Formula & Space group & Case & Theory & Result \\
\hline
Sc2Ga5Al & Pbam & neutral Sc vacancy, 32-atom cell & r2SCAN+SOC & average DOS within approximately ±0.4 eV of the Fermi level 0.340 states/eV per atom \\
In2Nb5 (001) surface & No. 12 & 14.7 Å film & DFT-PBEsol & workfunction 3.93 eV \\
HoPO4 & - & slab model of the (110) surface, about 10 Å thick & DFT-PBEsol & magnetic moment 0.67 μ_B/atom \\
Ta2CrFe3 & R-3m & - & AM05 & magnetic moment 0.17 μ_B/atom \\